Calculated properties

Crystal, Symmetry, System, Theory, Remark, Bulk resistivity at room temperature [uOhm cm]
V-phase Sc2AlSi2, -, -, PBEsol, -, 27
PtIrNi2Si2, "P3m1, #156", -, r²SCAN, -, 11
TiRuCu4, "F-43m, #216", in the unit cell of TiAgCu4, PBEsol, -, 116
HfRh2Zn, "Pmmm, #47", in the unit cell of TaRh2Zn, r²SCAN, -, 8
TaNb2Mo3, "P4/mmm, #123", in the unit cell of TaW2Mo3, PBEsol, -, 4
TiRhCuSi2, "I-4m2, #119", in the unit cell of ZrRhCuSi2, r²SCAN, -, 51
TiZn2, "P-62m, #189", -, PBEsol, doubtful, 47
InNiSn, "F-43m, #216", -, r²SCAN, -, 6
Ti3Mo5, "C2, #5", -, PBEsol, -, 19
Sc2SeS, "R-3m, #166", -, PBEsol, -, 36
LaAg3Si2, Cmmm, on the lattice of LaAg3Al2, PBEsol, -, 30
Au5AgAl, "P4/mmm, #123", -, PBEsol, -, 7
TaNb3Mo2C3, "P3m1, #156", -, r²SCAN, -, 25
Ti2AgAl3, "P3m1, #156", -, PBEsol, -, 58
CaTaIr2Al, "I-4m2, #119", -, r²SCAN, -, 44
LaLu2NO2, "P-3m1, #164", -, PBEsol, -, 13
BaMg2Si2, "I4/mmm, #139", -, PBEsol, -, 45
La2Cu2GeSi, "P4mm, #99", -, r²SCAN, -, 67
Ta2NbW3, "Cmmm, #65", -, r²SCAN, -, 8
TaV5Rh2, "P-4m2, #115", -, PBEsol, -, 33
Ti2MoAu, Ama2, -, PBEsol, -, 95
ZrTi2Cu, "P4/mmm, #123", -, r²SCAN, -, 71
LuScTe, "P4/nmm, #129", -, r²SCAN, -, 41
TiHf3B4, "Pmm2, #25", -, PBEsol, -, 24